Simulation summary

Calculations on B2 PdAl (Pm-3m, No. 221) with DFT-r2SCAN yield a minimum plasma energy over polarizations of 8.29 eV, a fraction of incident solar radiation absorbed by a flat surface of 24 %, a plasmonic FOM (−Re ε/Im ε) at 633 nm of 6.05, a R at 633 nm of 90 % and a light transmittance τ_v of a layer of thickness 10 nm under daylight illumination of 77 %. With DFT-PBEsol, we obtain for HfSiTe (P4/nmm, No. 129) (wavelength: 633, thickness: 10) a minimum plasma energy over polarizations of 1.47 eV, a second-largest principal plasma energy ħω_p as a fraction of the largest of 1, a R at 633 nm of 41 %, a plasmonic FOM (−Re ε/Im ε) at 633 nm of 0.00, a lightness index L* of 71 and an a* of -2.